Computed values

formula  symmetry  system  functional  remark  result
rhombohedral PdAu  R-3m, rhombohedral  (10-10) surface plane, 6.5 Å film  PBE  doubtful: it includes the strain energy of another functional's geometry  surface formation energy 1.19 J/m2
tetragonal Cs2PbGeI6  P4/m, tetragonal  -  PBEsol  -  direction-averaged hole mass mh (harmonic mean) 0.155 m_e